| crystal | space group | case | method | result |
|---|---|---|---|---|
| BiZnP | I2<sub>1</sub>2<sub>1</sub>2<sub>1</sub>, #24 | - | r²SCAN | crystal density 7.107 g cm⁻³; average nearest-neighbour interatomic distance 2.492 Å; lattice parameter along the a axis 4.589 Å; b-axis lattice constant 7.168 Å; lattice parameter c 8.676 Å; mean Bi-site bond distance (CN = 4) 2.772 Å |
| Al<sub>2</sub>BAs<sub>2</sub>Sb | Imm2, #44 | - | r²SCAN | crystal density 4.354 g cm⁻³; average nearest-neighbour interatomic distance 2.256 Å; lattice parameter along the a axis 3.899 Å; b-axis lattice constant 11.70 Å; lattice parameter c 5.625 Å; mean Al-site bond distance (CN = 4) 2.507 Å |
| Ti<sub>2</sub>Sr<sub>2</sub>Ba<sub>2</sub>Se<sub>5</sub>S<sub>3</sub> | P1, #1 | - | HSE | crystal density 4.153 g cm⁻³; average nearest-neighbour interatomic distance 2.546 Å; lattice parameter along the a axis 6.992 Å; b-axis lattice constant 7.075 Å; lattice parameter c 8.847 Å; average distance from S to the nearest atom 2.225 Å |
| Ga<sub>3</sub>AuCa<sub>2</sub> | Cm, #8 | - | r²SCAN | crystal density 6.373 g cm⁻³; average nearest-neighbour interatomic distance 2.769 Å; lattice parameter along the a axis 10.60 Å; b-axis lattice constant 4.444 Å; lattice parameter c 7.261 Å; lattice parameter β (conventional cell) 132.2 degrees |
| Rh<sub>4</sub>TiAg<sub>3</sub> | P4/mmm, #123 | - | r²SCAN | crystal density 10.72 g cm⁻³; average nearest-neighbour interatomic distance 2.717 Å; lattice parameter along the a axis 3.934 Å; lattice parameter c 7.833 Å; mean Ag-site bond distance (CN = 8) 2.779 Å |
| SnAgPd<sub>2</sub> | P4/mmm, #123 | - | r²SCAN | crystal density 10.77 g cm⁻³; average nearest-neighbour interatomic distance 2.794 Å; lattice parameter along the a axis 3.355 Å; lattice parameter c 6.021 Å; mean Pd-site bond distance (CN = 10) 2.850 Å |
| Fr2Rb4I5Br | C2/m | - | r²SCAN | crystal density 3.948 g cm⁻³; average nearest-neighbour interatomic distance 3.681 Å; lattice parameter along the a axis 27.72 Å; b-axis lattice constant 5.277 Å; lattice parameter c 9.151 Å; lattice parameter β (conventional cell) 109.2 degrees |
| Ti<sub>2</sub>ZrWN<sub>4</sub> | Pmm2, #25 | - | r²SCAN | crystal density 8.656 g cm⁻³; average nearest-neighbour interatomic distance 2.149 Å; lattice parameter along the a axis 2.962 Å; b-axis lattice constant 5.368 Å; lattice parameter c 5.149 Å; mean W-site bond distance (CN = 6) 2.163 Å |
| Sc<sub>4</sub>Sb<sub>3</sub>Se | Pm-3m, #221 | - | r²SCAN | crystal density 5.318 g cm⁻³; average nearest-neighbour interatomic distance 2.899 Å; lattice parameter along the a axis 5.798 Å; mean Sb-site bond distance (CN = 6) 2.899 Å |
| Ag<sub>4</sub>Mg<sub>2</sub>LaSr<sub>5</sub> | I4/mmm, #139 | - | GGA-PBEsol | crystal density 4.872 g cm⁻³; average nearest-neighbour interatomic distance 3.344 Å; lattice parameter along the a axis 5.472 Å; lattice parameter c 24.07 Å; mean La-site bond distance (CN = 14) 3.501 Å |
| V4GaSnC2 | P-6m2 | - | r²SCAN | crystal density 6.888 g cm⁻³; average nearest-neighbour interatomic distance 2.215 Å; lattice parameter along the a axis 3.004 Å; lattice parameter c 12.84 Å; mean Sn-site bond distance (CN = 12) 2.920 Å |
| GaPtNb | F-43m, #216 | +1% uniaxial strain parallel to [001] | r²SCAN | crystal density 10.83 g cm⁻³; average nearest-neighbour interatomic distance 2.612 Å; shortest Ga–X distance (X in the first shell) 2.612 Å; d<sub>max</sub> from Ga to its first coordination shell 2.612 Å; mean transverse normal strain -0.369 % |